With DD-PBE0 on HSE06 geometries, we obtain for an As substitutional on N adjacent to a F substitutional on N in wurtzite gallium(III) nitride (charge +1, spin 1/2, about C1 symmetry, nucleus: Ga with 2 N at 1.92 Å and 1 As at 2.28 Å, with the most spin) (remark: this charge is never the stable one) an e²qQ/h for ⁶⁹Ga of 36.5 MHz and a local spin population from Voronoi analysis of 0.316 electrons.

With DD-PBE0 on HSE06 geometries, we obtain for Cd on Ga's site in β-Ga2O3 (C2/m) (charge 0, spin 1/2, on the Ga site with 6 O at a mean 2.00 Å, about C1 symmetry, nucleus: Ga with 6 O at 1.94 to 2.03 Å, 2.02 Å from the atom with the most spin) an e²qQ/h for ⁶⁹Ga of 11.4 MHz and a local spin population from Voronoi analysis of -0.005 electrons.